Computed values

With HISS, we obtain for a (010)-oriented AgCuO2 surface in No. 14 (6.5 Å thick film) a computed smallest direct gap of 0.937 eV.

With r2SCAN, we obtain for a (11-20)-oriented Ru2CoCu surface in No. 187 (6.5 Å thick film) a density of states within about 0.2 eV of the Fermi level of 1.000 states/eV per atom, a spin polarisation near the Fermi level of 2.10 % and a largest spin moment on one atom of 2.074 μB.

Calculations on RuPd7 in No. 225 with r2SCAN yield a density of states within about 0.4 eV of the Fermi level of 1.565 states/eV per atom.

With EV93, we obtain for a (010)-oriented ordered InAs0.4Sb0.6 surface in No. 8 (6.7 Å thick film) an electron affinity of 3.86 eV.

With HISS, we obtain for Y2Pt8P in No. 8 a density of states within about 0.4 eV of the Fermi level of 0.327 states/eV per atom.

Calculations on VIr5 in No. 65 with PBEsol yield a lowest optical phonon at the zone centre (negative if imaginary) of 115.2 cm⁻¹.

With HSE06, we obtain for Cs2AlH4F in No. 123 (remark: doubtful: the result may have an error that comes from the set-up or the analysis) a bulk modulus of 15 GPa.

With PBEsol, we obtain for a (11-20)-oriented hexagonal C40 TiSi2 surface (6.2 Å thick film) a density of states within about 0.2 eV of the Fermi level of 0.709 states/eV per atom.

With r2SCAN, we obtain for TiMoGe4 in No. 12 a lattice constant a of 8.995 Å, a lattice constant b of 3.312 Å and a lattice constant c of 6.713 Å.

With PBEsol, we obtain for neutral V_Se (site 2 of 2) in ordered PbSe0.75Te0.25 in No. 65 (32 atoms/cell) a computed gap between filled and empty levels of 0.155 eV.

Calculations on the (101) surface of Ag4Al in I4/m (10.2 Å film) with PBEsol (remark: doubtful) yield a density of states within about 0.2 eV of the Fermi level of 0.343 states/eV per atom.

With HSEsol, we obtain for neutral Zr_Mg in MgZr2Sn in No. 139 (36 atoms/cell) a density of states within about 0.4 eV of the Fermi level of 0.519 states/eV per atom.

With r2SCAN, we obtain for CaMg6Y2 in No. 162 a lattice constant a of 9.043 Å and a lattice constant c of 3.465 Å.

Calculations on Pb substituting for In (site 2 of 3) in Ba2Pd3AgIn4 in C222 (1 in 12) with r2SCAN yield a density of states within about 0.4 eV of the Fermi level of 0.537 states/eV per atom.

Calculations on Ge_Al (site 1 of 3) in Ru2Ni3PtAl6 in No. 123 (Ge doping level: 8.33%) with r2SCAN yield a density of states within about 0.4 eV of the Fermi level of 0.395 states/eV per atom.

Calculations on Sn3PbSSeTe2 in No. 107 with r2SCAN (remark: doubtful: it includes the strain energy of another functional's geometry) yield an energy of formation of -0.35 eV/atom.